Q: What does ωB97M-V/C-PCM//B3LYP-D4 give for the HF-mediated oxidation of the Si-H linkage of cluster Si(GeH₃)₃-H (SiGe model) by peracetic acid in H2O (concerted oxidation pathway, 3 extra explicit waters, 1 mol L⁻¹ pre-associated etchant) (remark: this method missed its lab check; the change with temperature is unreliable)?
A: The log10 of the Eyring rate constant per bond (s⁻¹) at 80 °C and 1 M preassociated etchant is -10.5.

Q: What does PBE0-D3(BJ)/SMD//B3LYP-D4 give for the wet-etch step in which aqueous HCl breaks the Sn-O bond of Sn(OH)₃-OGa(OH)₂(H₂O) (cluster model of an IGZO- or ITO-type oxide of In, Ga, Zn or Sn) (3 more waters included explicitly, 1 mol dm⁻³ etchant with its components already associated, metal first takes up the new ligand) (remark: this method missed its lab check; the change with temperature is unreliable; the metal has fewer neighbors than in many solids, so may react far more easily than its film; the metal may hold too few waters; ωB97M-V's barriers on metals are below measured ones; forms with a further bridge, which can be much lower, were left out)?
A: The log10 of the Eyring rate constant per bond (s⁻¹) at 80 °C and 1 M preassociated etchant is 5.7.

Task: estimate the PBE0-D3(BJ)/SMD//B3LYP-D4 result for the aqueous cleavage of the Ga-O bond of Ga(OH)2(H2O)-OZn(OH)(H2O)2 (a cluster model of an oxide of In, Ga, Zn or Sn, such as IGZO or ITO) by oxalic acid (3 additional explicit H₂O, etchant at 1 mol L⁻¹, path starting with binding of the new group at the metal center) (remark: this method missed its lab check; the change with temperature is unreliable; the metal has fewer neighbors than in many solids, so may react far more easily than its film; the metal may hold too few waters; ωB97M-V's barriers on metals are below measured ones; forms with a further bridge, which can be much lower, were left out).
Answer: log10(k_Eyring/s⁻¹) per bond at 80 °C with 1 mol/L etchant 4.4

Q: What does PBE0-D3(BJ)/SMD//B3LYP-D4 give for Si(CH₃)₃–NHSiH₃ + H2O (aqueous Si–N cleavage assisted by NH₃, SiCN cluster model) (plus 3 explicit H2O, etchant conc. 1 M, proceeding associatively) (remark: this method missed its lab check; the change with temperature is unreliable; ωB97M-V's Si-N barriers are far below those from measured etch rates)?
A: The log10(k_Eyring/s⁻¹) per bond at 80 °C with 1 mol/L etchant is -5.8.